Computed values

HSE06 run on HfO₂ (space group Pca2₁), Y–N complex (Y_Hf–N_O), in its lowest form at each charge (remark: not checked against measurements) finished: relaxation volume in charge state 0 = 10.4 Å3, rate of change of formation energy with (001) in-plane biaxial tensile strain at charge 0 = -157 meV/%, formation energy change per unit tensile strain under [100] uniaxial stress, defect charge 0 = 29 meV/%
rev-vdW-DF2 run on N adatom on bare InAs(110) (remark: the same calculation in r2SCAN+rVV10 missed its lab check on barriers; the adatom is metastable, as it's lower once it enters or rearranges the surface; it may sink or react before it hops) finished: minimum activation energy for surface diffusion by hopping = 0.852 eV
r²SCAN run on monoclinic (P21/c) Hf₀.₅Zr₀.₅O₂ where Y occupies 6.25% of the cation sites and H occupies 3.12% of the anion sites, stress-free, one quasi-random Hf15Zr15Y2O62H2 cell (remark: not checked against measurements) finished: ε_∞ (mean) = 4.65
DD-PBE0 on HSE06 geometries run on alpha-Al₂O₃ (space group R3̄c), Si–C complex (Si_Al–C_Al), charge -1, spin 1/2, about C1 symmetry, nucleus: O with 1 Si at 1.63 Å and 2 Al at 1.84 to 1.85 Å, 2.48 Å from the atom with the most spin finished: ¹⁷O Fermi contact term = -8.53 MHz, A_dip(¹⁷O) (A∥ = A_iso + 2A_dip) = -3.64 MHz, ¹⁷O quadrupolar coupling constant C_Q = 4.68 MHz, spin density integrated over the atom's Voronoi cell = 0.019 electrons
DD-r2SCAN run on ZrSiO₄ (space group I4₁/amd), vacancy–F complex (v_O–F_O), in its lowest form at each charge (remark: not checked against measurements) finished: algebraically smallest eigenvalue of P_ij, the elastic dipole tensor, in the +1 charge state with E_F at the valence-band edge (positive if the crystal expands) = -8.6 eV, middle principal elastic dipole moment at charge +1, Fermi level at VBM (sign convention: positive expands the crystal) = -3.9 eV, most positive principal value of the elastic dipole tensor for charge state +1, Fermi level pinned at the VBM (positive for an expansive defect) = 0.0 eV
a mean-field microkinetic model on rev-vdW-DF2 (worse than guessing on published processes) run on thermal ALD of Ni on Ni(111) from Ni(dmap)2, then Zn(C2H5)2, doses: 10 Pa for 2 s then 100 Pa for 10 s, with 5 s purges, dmap: 1-dimethylamino-2-propoxide (remark: this model missed its lab check; may miss an oxide, with no Hubbard U; the model has no sink for the precursor's carbon, so any that stays limits growth; unlimited, CVD-like growth from an endless supply of gas, with solid C favoured; the precursor alone deposits more if its residues can form a compound) finished: net GPC (Ni, 400 °C) = 0.28 atoms/nm²
r²SCAN run on RuSi (space group Pm3̄m), in tension along [210], other stresses relaxed (remark: not checked against measurements; approximate; only a few wavevectors were tested) finished: soft-phonon-limited theoretical strength (true stress) = 18.5 GPa, tensile engineering strain at first instability = 6.8 %
PBEsol run on monoclinic (P21/c) Hf0.5Zr0.5O2 with Sc on 3.12% of the cation sites and H on 1.56% of the anion sites, stress-free, one quasi-random Zr16Hf15ScO63H cell finished: mean static k value at fixed strain = 19.2, lowest principal clamped static permittivity ε^S = 15.8, middle eigenvalue of the static dielectric tensor at fixed strain = 19.9, largest principal static ε_r at constant strain = 21.7
PBEsol run on cation-deficient wurtzite ZnO with 6.25% of cation sites vacant to compensate Sc on 12.5% of cation sites, stress-free, one quasi-random Zn39Sc6O48 cell finished: unit-cell parameter a = 3.277 Å, c lattice parameter = 5.121 Å
ωB97M-V//ωB97X-D3(BJ) run on CO elimination from gaseous Cr(CO)₅(NH₃)⁺ yielding Cr(CO)₄(NH₃)⁺ (remark: not checked against measurements; far from the other functionals; the double hybrid and the other functionals disagree; a ground state's spin is unsure) finished: ΔE_diss(0 K) = 1.00 eV
harmonic transition-state theory on optB88-vdW//rev-vdW-DF2 run on reaction AlH(hfac)* → Al(hfac)* + H* on Al/Cu-terminated θ-CuAl2(101), hfac: hexafluoroacetylacetonate (remark: the same calculation in rev-vdW-DF2 missed its lab check on barriers) finished: log10 k_fwd (s⁻¹) at 200 °C = 5.1, log10 k_fwd (s⁻¹) at 300 °C = 6.6, log10 k_fwd (s⁻¹) at 400 °C = 7.6, log10 of the reverse rate constant in s⁻¹ at 300 °C, per site at unit coverages = 8.9
HSE06 run on a Si dangling bond (backed by two O and one Si) near the interface of SiO2 on Si(110), 1.4 Å into the amorphous SiO2 from interface 1, total charge 0, reaction: Si-F + H2O → Si-OH + HF (remark: one path at one site in one model; a route with other bond changes is lower; not checked against measurements) finished: E_a (forward) = 1.85 eV
RPBE//rev-vdW-DF2 run on CH₃C(O)O(a) → CH₂C(O)O(a) + H(a) on the Ir(100) facet (remark: not checked against measurements) finished: ΔE_rxn (species adsorbed separately) = 0.42 eV
a mean-field microkinetic model on rev-vdW-DF2 (worse than guessing on published processes) run on Rh-on-Rh(100) thermal ALD (precursor: Rh(EtCp)(1,3-CHD), reactant: N₂H₄), doses: 10 Pa for 2 s then 100 Pa for 10 s, with 5 s purges, chd: 1,3-cyclohexadiene (remark: this model missed its lab check; the model has no sink for the precursor's carbon, so any that stays limits growth; self-limited growth; the cycles swing, perhaps falsely, and their mean is taken) finished: net GPC (Rh, 400 °C) = 0.44 atoms/nm²
PBEsol on HSE06 geometries run on monoclinic ZrO₂, Zn-for-Zr substitution, charge -1, spin 1/2, about C1 symmetry, nucleus: O with 2 Zr at 2.08 to 2.13 Å and 1 O at 2.39 Å, with the most spin (remark: this charge is never the stable one) finished: ¹⁷O Fermi contact term = -23.3 MHz, A_dip(¹⁷O) (A∥ = A_iso + 2A_dip) = -87.6 MHz, ¹⁷O quadrupolar coupling constant C_Q = -9.66 MHz, spin density integrated over the atom's Voronoi cell = 0.583 electrons
r2SCAN + T-matrix run on ZnInGaO₄ (space group R3m), Er-for-Zn substitution, ordered model, charge +1 (remark: not checked against measurements; the defect's scattering is probably a little low; a charged defect's resonance can depend on the cell's size; the real, disordered material conducts heat much less well) finished: lowest-lying phonon scattering resonance frequency, phase-shift derived, sharp or broad = 2.4 THz
optB88-vdW//rev-vdW-DF2 run on the reaction Ru(acac)3(g) + 7 AlH3(N(CH3)3)(g) → RuAl6(s) + AlH2(acac)(g) + 7 N(CH3)3(g) + 2 CH3CHCH2(g) + 4 CO(g) + 21/2 H2(g), acac: acetylacetonate (remark: this method missed its lab check, putting depositions too far uphill) finished: electronic energy change of the reaction, ΔE = 2.85 eV, reaction free energy ΔG(T = 200 °C, p_i = 1 bar for each gas) = -8.90 eV, reaction free energy ΔG(T = 300 °C, p_i = 1 bar for each gas) = -11.11 eV, reaction free energy ΔG(T = 400 °C, p_i = 1 bar for each gas) = -13.34 eV
r2SCAN-D4/SMD//B3LYP-D4 run on the aqueous cleavage of the Si-O bond of Si(OH)2F-OSi(OH)3 (a cluster model of SiO2) by H3PO4, 2 further explicit waters, etchant at 1 mol/L, associative path (remark: this method missed its lab check) finished: overall free-energy barrier ΔG‡ (25 °C, largest climb from the reactants or any earlier minimum) = 50.3 kJ mol⁻¹, log10(k_Eyring/s⁻¹) per bond at 25 °C with 1 mol/L etchant = 4.0
RPBE//rev-vdW-DF2 run on the reaction N2H4* → 2 NH2* on Mo(321) precovered with 6.3 Br per nm², 1.11 nm² cell (remark: any barrier to entering the layer is left out) finished: apparent activation energy relative to the gas-phase reactant = 0.09 eV
HSE06 on r2SCAN geometries run on amorphous Ga-Zn oxide (Ga:Zn = 1:5), Zn atom (with a share of the trapped electrons; neighbours O at 1.95, 1.99 and 1.99 Å; nearest metal Zn at 2.38 Å; 2.07 Å from the defect) at an O vacancy (charge 0; the missing O was bonded to 5 Zn; nearest metals Zn at 1.9 Å, Zn at 2.0 Å, Zn at 2.1 Å, Zn at 2.4 Å and Zn at 2.6 Å) (remark: such values missed their lab check; a learned potential made the glass) finished: C_Q(⁶⁷Zn) = -15.4 MHz, asymmetry parameter η of the electric field gradient tensor = 0.80
LAK on r2SCAN geometries run on amorphous ternary oxide containing indium and zinc in a mole ratio of 1 to 3, Zn atom (with a share of the trapped electrons; neighbours O at 1.98, 2.05 and 2.10 Å; nearest metal Zn at 2.45 Å; 4.29 Å from the defect) at interstitial H (charge -1; as a hydroxyl; nearest metals Zn at 2.4 Å, Zn at 2.4 Å, Zn at 2.7 Å, Zn at 2.8 Å and Zn at 2.9 Å) (remark: such values missed their lab check; a learned potential made the glass; it may ionize in a larger cell; metals trap two of the electrons, and in HSE06 such forms are almost never as stable as charge +1; includes a lasting rearrangement of the glass) finished: C_Q(⁶⁷Zn) = 44.5 MHz, asymmetry parameter η of the electric field gradient tensor = 0.15
ωB97M-V//r2SCAN+rVV10 run on H-terminated Si₀.₅Ge₀.₅(100)-(2×1) with one H per dimer atom, reaction Si-H* + InMe3 → Si-InMe2* + CH4 (ligand exchange on a hydrogen-ended surface), 1.22 nm² cell (remark: not checked against measurements; one random arrangement of the alloy) finished: barrier height referenced to the adsorbed state = 1.37 eV, transition-state energy relative to the separated reactants = 0.80 eV, E_a,rev (from adsorbed products) = 2.17 eV, overall energy barrier including desorption (largest rise from any state to a later one) = 1.37 eV
DD-r2SCAN run on HfZrO4 (space group Pc), vacancy of O next to a vacancy of O, on the O site with 2 Hf + 1 Zr neighbours at a mean 2.11 Å and the O site with 2 Hf + 2 Zr neighbours at a mean 2.19 Å, net spin 0 μB at charge +2 and 1 μB at charge +1 (remark: a lower electronic state was found; from an extrapolated curve; such barriers missed their lab check, and real ones can be far lower) finished: E_b,n (classical, CC diagram, q = +2 before capture) = 0.19 eV
ωB97M-V//r2SCAN+rVV10 run on GaAs(110) clean surface, reaction Ga(C2H5)3(g) → Ga(C2H5)2* + C2H5* (dissociative adsorption; Ga(C2H5)2 goes to the As atom and C2H5 to the Ga atom) at two top atoms that face each other across a trough (bare Ga and bare As), 1.35 nm² cell (remark: not checked against measurements) finished: precursor-state adsorption energy before reaction (negative = bound) = -1.32 eV, E_rxn (product vs. separated reactants) = -1.51 eV
r2SCAN on r2SCAN+rVV10 geometries run on α-cristobalite SiO₂(101) slab with single (Q3) silanols at a coverage of 4.9 nm⁻², O atom (in C2H6O2Sb; bonded to C and Sb; accepting an H bond from O) of the adsorbed product of the step O-Sb(OEt)2* + H2O → O-Sb(OH)(OEt)* + EtOH (earlier: Sb(OEt)3 binds at O-H and loses OEt as EtOH), coverage 0.61 per nm² (remark: the product may have lower forms; less sure, as electrons probably drifted into a level that the hole pulls down) finished: Bader atomic charge q(O) in the core-hole final state, hole charge counted = -0.71 e, ΔN_Bader of the adsorbate (core-hole state minus ground state, overestimates charge transfer) = 0.15
r2SCAN+rVV10 on r2SCAN geometries run on interstitial Co atom in sp²-bonded a-BN, charge -1, Fermi level at mid-gap, mean over cells' lowest sites (remark: not checked against measurements; the glass is a bond-switching model; the guest binds to a flaw of the glass in some cells; the glass settled further in some cells) finished: formation energy in the Co-rich limit (bulk Co reference) = 0.80 eV, solution energy (atomic Co reference) = -4.10 eV
RPBE run on AlAs (space group F-43m), in shear on (001) along [100], other stresses relaxed (remark: not checked against measurements) finished: γ_eng at τ_peak = 31.5 %
harmonic transition-state theory on optB88-vdW//rev-vdW-DF2 run on dissociation of adsorbed Al(CH₃)₂Cl into adsorbed Al(CH₃)Cl and CH₃ on the Al-terminated RuAl(100) surface precovered with 14.9 aluminum atoms per nm², 1.07 nm² cell (remark: the same calculation in rev-vdW-DF2 missed its lab check on clean surfaces' barriers; the barrier may be too high, as the path starts above the reactants' lowest state; the layer is metastable; no saddle was found on the path; may be too fast, as any rise to the separated fragments isn't counted) finished: log10 k_fwd (s⁻¹) at 200 °C = 9.3, log10 k_fwd (s⁻¹) at 300 °C = 10.0, log10 k_fwd (s⁻¹) at 400 °C = 10.5, log10 γ at 300 °C, γ = reaction probability per gas-surface collision = 0.0
r2SCAN+rVV10//rev-vdW-DF2 run on BHN(C(CH₃)(NCH₃))(CH₃)/Ru(101̄1) (remark: the same calculation in rev-vdW-DF2 missed its lab check; some starts fell apart, so it may be short-lived) finished: ΔE_f [BH₃(g)/NH₃(g)/CH₄(g)/H₂(g) reference] = -0.15 eV
PBEsol on r2SCAN geometries run on Ru₂Al₃ (space group I4/mmm), vacancy-assisted Ge migration, starting from Ge on Ru's site and a vacancy of Ru, whose lowest pair has Ge moved to Al's site (remark: not checked against measurements; an upper bound; activation energies built on it missed their lab check) finished: in-plane migration barrier, (001) plane = 3.36 eV, upper bound on the migration barrier for three-dimensional diffusion = 6.22 eV, highest saddle-point energy for solute jumps, relative to the most stable solute–vacancy pair = 2.42 eV
HSE06 on r2SCAN+rVV10 geometries run on planar-constrained hexagonal h-Zn₀.₆₇Mg₀.₃₃O doped with Ce on 2.08% of cation sites and charge-balanced by 2.08% cation vacancies, stress-free, one quasi-random Zn30Mg16CeO48 cell (remark: not checked against measurements) finished: valence band offset relative to the wurtzite phase (anion-aligned) = 0.12 eV, conduction band edge position relative to the wurtzite conduction band edge, aligned at the anions = 0.30 eV
r2SCAN with half a core hole run on amorphous indium gallium zinc oxide with an atomic ratio of In:Ga:Zn = 5:1:6, O atom (neighbours In at 2.06 Å (which has 5 O), In at 2.07 Å (6 O), In at 2.11 Å (6 O)), defect-free, quenched sample 6, 1 eV broadening, energy scale calibrated to ZnO's measured peak (remark: such values missed their lab check; a learned potential made the glass) finished: oxygen K-edge XAS onset (0.25 Mb cross-section threshold) = 531.23 eV, O K-edge XAS centroid (528–548 eV) = 538.63 eV, E_peak (O K-edge XAS, peak 1 of 3) = 533.6 eV, photon energy of O K-edge absorption peak 2 of 3 = 538.9 eV, photon energy at the 3rd of 3 O K-edge absorption maxima = 545.2 eV